DFT results

compound  symmetry  case  theory  remark  result  experiment
trigonal CsRhSe₂  P3̄m1  (112̄0) slab, thickness t = 11.6 Å  HISS  -  electron affinity χ 2.21 eV  -
211 MAX phase vanadium aluminum carbide  -  -  HSEsol  -  density of states within about 0.4 eV of the Fermi energy 0.378 states/eV per atom  -
monoclinic Fe₂CoPdNi₂  C2/m  (100) slab, thickness t = 15.1 Å  MACE-MPA-0 (machine-learned potential)  -  surface formation energy 2.00 J m-2  -
Zr3TaN4  R-3m  neutral Zr vacancy (site 1 of 2), 32-atom cell, from the pure elements  HSE06  doubtful: it includes the strain energy of another functional's geometry  E_form 2.56 eV  -
monoclinic BaSrCaAg₃O₆  Cm  -  r²SCAN  -  density of states within about 0.4 eV of the Fermi energy 0.156 states/eV per atom  -
Pt5Ag3  Cmmm  -  HSE06  -  density of states within about 0.4 eV of the Fermi energy 0.557 states/eV per atom  -
cubic Hg₃Se₂Cl₂  I2₁3  Bi-on-Se substitution, on 1 of 8 sublattice sites  PBEsol  -  theoretical largest gap near E_F 0.719 eV; theoretical electronic gap between occupied and empty levels 0.000 eV  undoped Hg3Se2Cl2 (I213): band gap = 3.2 eV
tetragonal MgAc₂O₄  I4/mmm  (100) slab, thickness t = 3.9 Å  HSE06  -  theoretical bandgap energy 3.65 eV  -